Computed values

With HSE, we obtain for a Fe substitutional on Ga neighboring a S substitutional on N in alpha-gallium mononitride (charge +1, spin 5/2, about C3v symmetry, nucleus: Ga with 4 N at 1.93 to 1.96 Å, 2.92 Å from the atom with the most spin, mean of 3 alike) (remark: the isotropic part lacks core polarization) a principal ⁶⁹Ga hyperfine value (smallest in size) of 4.42 MHz, a principal ⁶⁹Ga hyperfine value (middle in size) of 5.16 MHz and a principal ⁶⁹Ga hyperfine value (largest in size) of 7.92 MHz.